[MEAM (force field)] (311) L12 TiPt₃ surface, 7.1-Å-thick slab: specific surface energy = 2.73 J/m²
[PBEsol] Sc₃As₂S in P3̄m1, No. 164: density of electronic states g(E) within roughly 0.2 eV on either side of the Fermi level = 0.297 states/eV per atom, Hill shear modulus = 63.55 GPa, Young's modulus (Voigt–Reuss–Hill average) = 156.2 GPa, C11 = 175.1 GPa, C12 = 48.23 GPa, C13 = 64.81 GPa
[HSE06@PBE] Sn₂PtS₆ in C2/m, No. 12, 2D slab, layer number N = 1: EA = 4.61 eV
[HSE06] Mo₄Pt₃Ag in Cmm2, No. 35, neutral interstitial N atom, pure-element reservoirs, 32-atom supercell (remark: doubtful: it includes the strain energy of another functional's geometry): formation enthalpy = 0.03 eV
[HSE06] cupric molybdate-III in P1̄, No. 2, H substitutional on O (next to 1 Cu and 2 Mo), 6.25% H-doped (remark: not the ground state): calculated E_LUMO − E_HOMO = 1.123 eV, M_tot per cell = 3 μB, largest atomic spin magnetic moment = 0.771 μB
[r²SCAN] Zn₄Se₃Te in Amm2, No. 38, neutral Zn antisite on the Te site, pure-element reservoirs, 32-atom supercell: formation enthalpy = 3.95 eV
[PBEsol] RbK₅As₂ in P3m1, No. 156: Hill shear modulus = 6.48 GPa, Young's modulus (Voigt–Reuss–Hill average) = 16.81 GPa, C11 = 24.02 GPa, C12 = 12.82 GPa, C13 = 5.14 GPa, C33 = 30.27 GPa
[PBEsol] HfTi₄C₅ in I4/mmm, No. 139: density of electronic states g(E) within roughly 0.4 eV on either side of the Fermi level = 0.162 states/eV per atom
[LDA] Cs₂TeI₄ in I4/mmm, No. 139, neutral vacant Te site, simulation box of 28 atoms (remark: doubtful): M_tot per cell = 0.000 μB
[LDA] SbBO₃, Ti substitutional on Sb in a sheet, substitution level 1/6 (remark: doubtful): EA = 3.20 eV
[PBEsol] (100) Cu₈Si surface in I4/mmm, No. 139, 7.5-Å-thick slab: density of electronic states g(E) within roughly 0.2 eV on either side of the Fermi level = 0.362 states/eV per atom
[rVV10] WC-type molybdenum monocarbide, Zn substitutional on Mo, substitution level 1/18: density of electronic states g(E) within roughly 0.4 eV on either side of the Fermi level = 0.298 states/eV per atom
[PBEsol] (100) TiTa surface in Cmmm, No. 65, 9.3-Å-thick slab: specific surface energy = 2.22 J/m²
[MEAM (force field)] Ag5Cu in Amm2: V/N = 16.0 Å³/atom
[BEEF-vdW] Ta2Mo9 in P-1, Nb substituting for Ta, 1 in 6 (remark: doubtful: it includes the strain energy of another functional's geometry): substitution energy = 0.17 eV
[vdW-DF2] K₂MoO₂S₂ (potassium dioxodithiomolybdate) in C2/c, No. 15: calculated smallest valence-to-conduction band gap at the same k-point = 2.343 eV
[HSE03] Cr2TeO6 in P42/mnm, (001) surface, 4.6 Å film: net magnetic moment μ = 0.67 μB per atom
[mTASK] (100) ZrIn₂Ga surface in I4/mmm, No. 139, 6.1-Å-thick slab: density of electronic states g(E) within roughly 0.2 eV on either side of the Fermi level = 0.441 states/eV per atom
[r²SCAN] Pd₃Te₂Se₂ in Cm, No. 8: aggregate shear-wave velocity V_S = 1.696 km/s, θ_D^el = 204.2 K
[r²SCAN] Mg₂AgGa₈ in Cmmm, No. 65, Al substitutional on Ga (site 3 of 3), substitution level 1/24: density of electronic states g(E) within roughly 0.4 eV on either side of the Fermi level = 0.330 states/eV per atom
[HSE06] TaV5W6 in Immm, (001) surface, 13.0 Å film: work function = 4.93 eV
[PBEsol] Pd2Si in P31m, W substituting for Si (site 2 of 2), 1 in 9: density of electronic states g(E) within roughly 0.4 eV on either side of the Fermi level = 0.243 states/eV per atom
[HSE06] CdIn₂SeTe₃ in P1, No. 1: calculated width of the largest electronic gap close to E_F = 1.673 eV, calculated E_LUMO − E_HOMO = 1.673 eV
[r2SCAN+D3(BJ)] Nb₃Br₈ (triniobium octabromide) in P3̄m1, No. 164: cell length a = 7.087 angstrom, unit cell dimension c = 13.04 angstrom, density ρ = 5.376 g/cc, mean nearest-neighbour distance = 2.626 angstrom, mean interlayer d-spacing = 6.518 angstrom [lab value: c = 12.93 Å (α); Nb3Br8 (β, R-3m): density 5.404 g/cm³ (X-ray density)]